First-principles data

Compound; System; Functional; Remark; Shift of the vacuum level from the unmodified surface, relative to the potential deep in the slab [eV]
OH/H-terminated GaN(101̄0) (OH on every top Ga, H on every top N) with 1.0 HF nm⁻² adsorbed; 0.99 nm² surface cell; HSE06//r²SCAN+rVV10; a rebuilt layer, which a real surface needn't reach; 0.09
H-passivated Ge(110) (one H per top Ge atom) in which 6.6 H/nm² have been swapped for Br; 1.36 nm² surface cell; r²SCAN+rVV10; this method missed its lab check on level shifts; 1.31